ZnInGaO4 (R3m), vacancy on Ga's site, ordered approximant, 1e20 defects/cc, each with charge -3, excl. free-carrier scattering, directional avg.; PBEsol (partly with r2SCAN force constants) + T-matrix and Boltzmann transport (remark: the same calculation in r2SCAN missed its lab check on dopants that give free carriers; the defect's scattering is probably a little low; the real, disordered material conducts heat much less well; probably a little high, from the phonon mesh; a lower structure may have been missed; this charge state may not be the stable one); loss of lattice thermal conductivity (LTC) at 300 K 30 %; added lattice thermal resistivity Δ(1/κL) at 300 K 19 m K/kW
monoclinic HfO2, interstitial Ni (Ni(i)), charge +1, spin 1/2, about Ci symmetry, nucleus: Hf with 7 O at 2.05 to 2.22 Å, 2.93 Å from the atom with the most spin, mean of 2 alike; r2SCAN on HSE06 geometries (remark: hardly checked against measurements for such a metal; the isotropic part lacks core polarization); isotropic hyperfine coupling constant of ¹⁷⁷Hf -2.03 MHz; ¹⁷⁷Hf anisotropic hyperfine parameter b (A∥ = a + 2b) -0.06 MHz
Ni on W's site in free-standing monolayer 2H-WS2; r2SCAN+rVV10 (remark: such values missed their lab check); transition level ε(-/2-) measured from the VBM 2.37 eV; transition level ε(-/2-) measured down from the CBM -0.40 eV; ε(-1/-2) vs. vacuum -3.58 eV
gaseous GeH3(iBu), name: isobutylgermane; CCSD(T)//ωB97X-D3(BJ) (remark: not checked against measurements); IE_v 10.41 eV; adiabatic ionisation potential (AIP) 9.40 eV
bare Ru(0001), surface Ru atom (bonded to 9 Ru, and to Si of the adsorbate; level with the adsorbate-free surface's top heavy atom) beside the adsorbed product of the step SiMe3(NMe2) → SiMe3* + NMe2*, coverage 0.99 per nm²; RPBE ΔSCF on r2SCAN+rVV10 geometries (remark: its lab check passed, but had no case like this; the product may have lower forms); EB(Ru 3d5/2) (EF = 0, calibrated to one experimental line) 279.58 eV; Ru 3d5/2 BE shift from the substrate signal -0.42 eV
GaEt3 adsorbed on bare bixbyite Y2O3(111), associative (non-dissociative) adsorption at 0.52 nm⁻²; r2SCAN+rVV10 (remark: not checked against measurements); adsorption energy E_ads (negative = exothermic) -2.51 eV
gas-phase CHCl2Br fragmenting into CCl2Br and atomic hydrogen; r2SCAN-D4//ωB97X-D3(BJ) (remark: not checked against measurements); dissociation energy at 0 K 3.69 eV
alpha-quartz SiO2 (P3221), Zr on Si's site next to a vacancy of O, charge -1, spin 1/2, about C1 symmetry, nucleus: Si with 4 O at 1.58 to 1.63 Å, 3.27 Å from the atom with the most spin; DD-PBE0 on HSE06 geometries (remark: the isotropic part lacks core polarization); Si-29 contact hyperfine constant -19.8 MHz; anisotropic HF interaction constant b for ²⁹Si (defined by A∥ = a + 2b) -1.09 MHz
amorphous oxide with a metal composition of In:Ga:Zn = 10:1:1, In atom (neighbours O at 2.06, 2.12, 2.17, 2.20, 2.35 and 2.43 Å; nearest metal In at 3.25 Å; 5.93 Å from the defect) at an O vacancy holding one H (charge 0; as H on metal; the missing O was bonded to 4 In; nearest metals In at 1.9 Å, In at 2.3 Å, Zn at 2.6 Å, In at 2.8 Å and In at 2.9 Å); LAK on r2SCAN geometries (remark: a learned potential made the glass; it may ionize in a larger cell; this form is never the stable one in HSE06); site-projected s spin magnetisation (PAW sphere) 0.003 electrons; p component of the local spin magnetization in the PAW sphere 0.002 electrons; d component of the site-projected spin magnetisation (PAW sphere) 0.001 electrons
first intermediate of the wet-etch step in which aqueous HF breaks the Si-N bond of the silicon nitride cluster Si(NH2)2F-NHSiH3, 1 further explicit water, etchant at 1 mol/L, associative path; at this point: adduct; ωB97M-V/SMD//B3LYP-D4; Wiberg bond order between the central Si and the leaving N 0.77; IAO partial charge of the central Si 1.87 e; IAO charge on the leaving N -1.19 e
bare W(110), reaction HfCl4 → HfCl3* + Cl* at a full inhibitor layer of 1,2,4-triazole (bound by triazole → C2H3N3*; 2.7 per nm²), 1.48 nm² cell; optB88-vdW//r2SCAN+rVV10 (remark: not checked against measurements); ETS − E(separated reactants) -1.65 eV; energy barrier with respect to the adsorbed state 0.07 eV; change in transition-state energy due to the inhibitor (inhibited − uninhibited, most favorable site on each) 0.80 eV; reaction energy from the separated reactants to the adsorbed products -2.04 eV
Zr-doped InGaZnO4 (R3m, 25% of Ga sites substituted, 3.1×10²¹ cm⁻³), periodically doped crystal, Ga and Zn segregated by layer, neutral dopants, cell held at the pristine r2SCAN size and shape, no spin-orbit interaction; LAK on r2SCAN geometries (remark: not checked against measurements); ΔE_VBM (doped minus undoped, host cores aligned) -0.145 eV; remaining spectral weight at the top of the valence band 94 %; Zr share of the VB edge 0.6 %; CBM shift upon doping, with host-core alignment 0.102 eV; retained spectral weight at the conduction band minimum (CBM) 91 %; Zr contribution to the conduction band minimum 1.7 %
inward diffusion of H at the stepped Mo(321) surface, 1.8 H atoms/nm², from its most stable site up to 2.15 Å deep to that 2.15 to 4.3 Å deep, no tunneling; RPBE + harmonic transition-state theory on rescaled rev-vdW-DF2 geometries and vibrations; common logarithm of the first-order rate constant (s⁻¹) at 200 °C 11.1; common logarithm of the first-order rate constant (s⁻¹) at 300 °C 11.5; common logarithm of the first-order rate constant (s⁻¹) at 400 °C 11.8
an adlayer of CoCp on Co(0001), 1.33 nm² cell; RPBE//rev-vdW-DF2 (remark: not checked against measurements; at best metastable in rev-vdW-DF2); average formation energy per adsorbed species at 3.8 per square nanometre, referred to solid cobalt and the gases CH4 and H2 7.26 eV
amorphous In-Zn oxide (In:Zn = 1:1), O atom (bonded to 2 In and 2 Zn; 3.39 Å from the defect) at an O vacancy (charge 0; the missing O was bonded to 3 In; nearest metals In at 1.8 Å, In at 1.9 Å, In at 2.7 Å, Zn at 3.0 Å and Zn at 3.3 Å); DFT-r2SCAN (remark: such values missed their lab check; a learned potential made the glass); ¹⁷O NMR quadrupolar coupling parameter C_Q -2.76 MHz; asymmetry ηQ of the quadrupole coupling tensor 0.61
amorphous oxide with a metal composition of In:Ga:Zn = 5:1:3, O atom (bonded to 2 In and 2 Zn at 1.96 to 2.18 Å), defect-free quenched configuration #2; DFT-r2SCAN (remark: such values missed their lab check; a learned potential made the glass; the sign means little, as η is near 1); ¹⁷O NMR quadrupolar coupling parameter C_Q 1.83 MHz; asymmetry ηQ of the quadrupole coupling tensor 0.90